First-principles data

Within r2SCAN on r2SCAN+rVV10 geometries, a freestanding Hf0.5Zr0.5O2 membrane with (001) faces and 6 cation layers, derived from the monoclinic P21/c polymorph (planes alternating Hf and Zr, 2×1 in-plane supercell, unpassivated, 1 Mg substituting Hf plus 1 O vacancy per 53 Å² surface cell, dopants in the top cation layer at the lower-vacuum-level face of the undoped film) (remark: the same calculation in r2SCAN+rVV10 missed its lab check) is found to have a Mg dopant segregation energy from the center of the film (negative favors segregation) of -1.383 eV per Mg.